Computed values

BaGeF6 (R-3m), (11-20) surface, 11.2 Å film / PET-OMat-S (machine-learned potential) / surface energy: 0.22 J/m2